{"formula": "gas-phase dissociative ionization e⁻ + CrO2(OH)(OiPr) → CrO2(OiPr)⁺ (rearranged) + OH + 2 e⁻", "xc": "ωB97M-V//ωB97X-D3(BJ)", "remark": "not checked against measurements", "thermochemical threshold at 0 K [eV]": 11.45}
{"formula": "excess Ag atom dissolved in fluorosilicate glass (SiOF) at 7% F", "case": "q = +1, EF = Eg/2 above the VBM, average of the lowest-energy sites of all cells", "xc": "HSE06 on r2SCAN geometries", "remark": "not checked against measurements; the glass is a bond-switching model", "E_sol (ref. free Ag atom) [eV]": -1.05}
{"formula": "Ge(111), with one F on each top Ge atom", "case": "etch step (*Ge)3GeF + H2O(g) → (*Ge)2GeF(OH) + *GeH (H2O breaking the Ge-Ge back bond), 1.25 nm² cell", "xc": "r2SCAN+rVV10", "remark": "this method missed its lab check on barriers", "forward activation barrier starting from the adsorbed reactant [eV]": 1.85, "transition state energy with respect to the separated reactants [eV]": 1.28, "Ea,rev [eV]": 0.83}
{"formula": "an extra La atom in amorphous CaMgSi2O6", "case": "mean over cells' lowest sites", "xc": "r2SCAN", "remark": "not checked against measurements; a learned potential made the glass", "(3+/1+) CTL above the VBM [eV]": 3.16}
{"formula": "β-Si₃N₄(0001) with surface densities of 6.0 nm⁻² for NH₂ and 6.0 nm⁻² for NH", "case": "band of the bend of CH bonded to two C and Ru (mixed with the C-C stretch of CH bonded to two C and Ru; the 3rd highest in wavenumber of 4 such; 2 modes per cell) at the reacting site after the step N-H* + RuCp2 → N-Ru(C5H5)* + CpH, A_cell = 1.5 nm²", "xc": "HSE06-D3(BJ)", "remark": "not checked against measurements; the product may have lower forms", "IR band intensity per simulation cell (electric field along the surface normal) [km/mol]": 9.1}
{"formula": "gas-phase ion-pair formation e⁻ + ScH(NEtMe)2 → Sc(NEtMe)2⁺ (rearranged) + H⁻ + e⁻", "xc": "PBE0-D3(BJ)//ωB97X-D3(BJ)", "remark": "not checked against measurements", "thermochemical threshold at 0 K [eV]": 7.27}
{"formula": "amorphous oxide of In and Ga in the atomic ratio 1:1", "case": "Ga atom (bonded to 4 O; to 5 O without the defect; 3.06 Å from the defect) at interstitial H (charge -1; as H on metal; nearest metals In at 1.8 Å, In at 2.0 Å, Ga at 3.1 Å, Ga at 3.5 Å and Ga at 3.7 Å)", "xc": "r2SCAN", "remark": "such values missed their lab check; a learned potential made the glass; usually not the lowest form at this charge", "⁷¹Ga quadrupole coupling C_Q (eQV_zz/h) [MHz]": -21.0, "EFG asymmetry parameter η": 0.63}
{"formula": "tetragonal SrTiO3", "sg": "I4/mcm", "case": "Ru on Ti's site, charge +1, spin 3/2, about C1 symmetry, nucleus: Ru with 6 O at 1.90 to 1.96 Å, part of the defect and with the most spin", "xc": "HSE06", "remark": "not checked against measurements; some of the distortion may be the host's own", "e²Qq/h for ¹⁰¹Ru [MHz]": -5.16, "EFG asymmetry parameter η": 0.31}
{"formula": "clean (0001) surface of hexagonal La₂O₃", "case": "Cl atom (in Cl3Si; bonded to Si, and to La of the surface; one of 3 alike) of reacted SiCl4 (split into Cl3Si (on La and O) and Cl (on La)), areal coverage of 0.83 per square nanometer", "xc": "PBEsol ΔSCF on r2SCAN+rVV10 geometries", "remark": "its lab check passed, but had no case like this; other products may be lower; a little less sure, as it converged slowly", "Cl 2p3/2 binding energy (referenced to the vacuum level of the adsorbate-free surface, calibrated to one measured line) [eV]": 205.24}
{"formula": "gas-phase dissociation NbCl5(OMe2)⁺ → NbCl4(OMe2)⁺ + Cl", "xc": "ωB97M-V//ωB97X-D3(BJ)", "remark": "not checked against measurements", "ΔE_diss(0 K) [eV]": 0.63}
{"formula": "gas-phase dissociative ionization Y(tBu)Cl₂ + e⁻ → YCl₂⁺ + tBu + 2 e⁻", "xc": "CCSD(T)//ωB97X-D3(BJ)", "remark": "not checked against measurements", "thermochemical threshold at 0 K [eV]": 9.23}
{"formula": "a shorted capacitor of polar (Pca21) Hf0.5Zr0.5O2 (001) between Mo(110) electrodes", "case": "8 cation planes thick, ordered alloy, bcc Mo strained to fit the film, abrupt single-domain model, polarization counted from cubic fluorite, with Zr in place of all the outermost cations at its top interface, polarized away from the top interface", "xc": "r2SCAN+rVV10", "remark": "the same calculation in HSE06 missed its lab check", "Φn (P pointing away from the interface) [eV]": 1.81, "EC − EF at the interface that the polarisation points towards [eV]": 1.50, "p-type Schottky barrier with polarisation pointing away from the interface [eV]": 2.80, "hole Schottky barrier height with polarization pointing toward the interface [eV]": 3.10}
{"formula": "amorphous oxide of In and Zn in the atomic ratio 1:1", "case": "Zn atom (bonded to 4 O; 2.72 Å from the defect) at interstitial H (charge -1; as a hydroxyl; nearest metals Zn at 2.5 Å, Zn at 2.7 Å, In at 2.8 Å, In at 2.8 Å and In at 3.0 Å)", "xc": "LAK on r2SCAN geometries", "remark": "such values missed their lab check; a learned potential made the glass; it may ionize in a larger cell; metals trap two of the electrons, and in HSE06 such forms are almost never as stable as charge +1", "electric quadrupole interaction constant C_Q(⁶⁷Zn) [MHz]": 10.1}
{"formula": "amorphous oxide of In and Zn in the atomic ratio 5:1", "case": "In atom (with a share of the trapped electrons; neighbours O at 2.07, 2.15, 2.23 and 2.28 Å; nearest metal In at 2.83 Å; 3.31 Å from the defect) at interstitial H (charge -1; as a hydroxyl; nearest metals In at 2.6 Å, In at 3.0 Å, In at 3.0 Å, In at 3.3 Å and In at 3.3 Å)", "xc": "LAK on r2SCAN geometries", "remark": "such values missed their lab check, which had only other elements; a learned potential made the glass; the structure isn't a minimum in HSE06; it may ionize in a larger cell; metals trap two of the electrons, and in HSE06 such forms are almost never as stable as charge +1; includes a lasting rearrangement of the glass; the sign means little, as η is near 1", "C_Q(¹¹⁵In) [MHz]": -304, "EFG asymmetry parameter η": 0.91}
{"formula": "TS1 (In(OH)₂(H₂O)-PH₂ + HF, In–P cleavage, InP cluster model, aq.)", "case": "6 further explicit waters, etchant at 1 mol/L, a path on which the metal first binds the new group; at this point: H transfer", "xc": "ωB97M-V/SMD//B3LYP-D4", "In(central)–P(leaving) Wiberg index": 0.73, "q_IAO(central In) [e]": 1.42, "IAO charge on the leaving P [e]": 0.00}
{"formula": "an As vacancy with added S near the interface of Al2O3 on As-terminated In0.5Ga0.5As(001)", "case": "1.1 Å into the In0.5Ga0.5As from interface 1, the upper As-terminated (001) face of In0.5Ga0.5As against Al2O3", "xc": "HSE06", "remark": "one site in one model; its depth differs with its charge", "total spin magnetisation in charge state -1 [μB]": 0.00, "shortest bond distance from the S atom, to a neighbouring Al, charge state -1 [Å]": 2.327, "IAO-based partial atomic charge on S at total charge -1 [e]": -0.40}